First-principles data

With r2SCAN+rVV10, we obtain for an F atom (bonded to H, and to Al of the surface) of intact adsorbed HF on AlN(0001), with three F for every four top Al atoms (coverage 1.00 per nm²) (remark: the slab has an unscreened polarization field; partly dissociated, with a bond stretched by over 18%; a bond of the surface opens) a bond length F-H of 1.16 Å, a bond length F-Al (to the surface) of 1.77 Å and a height above the adsorbate-free surface's top heavy atom of 0.0 Å.